DFT results

amorphous InGaZnO4 (cooled at 3 K/ps), O atom (bonded to 1 In, 1 Ga and 1 Zn; to 2 In, 1 Ga and 1 Zn without the defect; 1.60 Å from the defect) at interstitial H (charge -1; as a hydroxyl; nearest metals Ga at 2.3 Å, Zn at 2.5 Å, Zn at 2.6 Å, In at 3.0 Å and Zn at 3.1 Å)
functional: DFT (r2SCAN)
remark: not checked against measurements; a learned potential made the glass; it may ionize in a larger cell; metals trap two of the electrons, and in HSE06 such forms are almost never as stable as charge +1; without the cell's charged background, about 0.2 eV higher per unit of positive charge; with the core hole its sign may differ
initial-state contribution to the O 1s binding energy shift from the average over O atoms in the defect-free film: -0.36 eV
defect-induced initial-state shift in the O 1s binding energy of the same atom: -0.67 eV